DFT results

Formula  Space group  Theory  Theoretical bandgap [eV]
RbEuBeF6  P21/m  HSE06  5.4
Cs2TcOBr5  I4mm  HSE06  2.1